DFT results

Hf2Mg3Sb8SrZr2 (C2/m, monoclinic) / HSE (remark: doubtful: it includes the strain energy of another functional's geometry) / formation energy: -0.57 eV atom⁻¹
Co2CuNi2, (10-10)-oriented film, approximately 8 Å thick, indexed in the ordered unit cell, with Ir on the outermost Ni sites / r²SCAN / theoretical energy band gap: 0.00 eV
Y9In3N2 (P-3m1), O substituting for N, 1 in 4 / r²SCAN / DOS near EF (about ±0.4 eV): 0.722 states/eV per atom
Co3Ni (Pm-3m), (111) surface, 6.0 Å film / r²SCAN / γ_surf: 2.31 J/m^2
PtS3SnTe (P1, triclinic) / DFT-LDA (remark: doubtful: it includes the strain energy of another functional's geometry) / ΔH_mix relative to SnPtTe4 (C2/m) and SnPtS4 (C2/m): 12.88 meV atom⁻¹
Ga2IrLaPt (Cmme, orthorhombic), substitutional Ge impurity at the Ga site (GeGa) (5-fold site), 1/12 substitution / optB88-vdW (remark: doubtful: it includes the strain energy of another functional's geometry) / substitution energy: 0.04 eV
CHfRu3 (Pm-3m, cubic), substitutional Sc impurity at the Hf site (ScHf), 1/8 substitution / r2SCAN+SOC / substitution energy: 0.10 eV
ordered PbS0.75Se0.25 (Fmm2, orthorhombic), neutral antisite S on the Se sublattice (SSe), 32-atom host supercell, chemical potentials taken from the elemental phases / PET-OMAD-S (machine-learned potential) / formation energy: -0.10 eV
Sc3GaO6 (R-3), Pb substituting for Sc, 1 in 12 / GGA-PBEsol / net spin magnetic moment per cell: 0.955 μB / maximum spin magnetic moment on a single atom: 0.175 μB
Nb3Si2 (P4/mbm, tetragonal) / GGA-PBEsol / DOS near EF (about ±0.4 eV): 0.592 states/eV per atom
Cl2Co2O3Te (P21/m, monoclinic), 2D sheet, 2 layers thick / HISS / theoretical energy band gap: 4.14 eV
Au2Ni6Pb11Sn (Pm, monoclinic) / PET-OMat-S (machine-learned potential) / bulk modulus B0: 64 GPa